First-principles data

When Ca$_{4}$Ag$_{16}$Bi$_{3}$Sb in P-43m is calculated with r2SCAN+SOC (remark: doubtful: it includes the strain energy of another functional's geometry), the energy relative to the composition-weighted average of CaAg$_{4}$Bi and CaAg$_{4}$Sb in their F-43m forms is -1.234 meV atom⁻¹.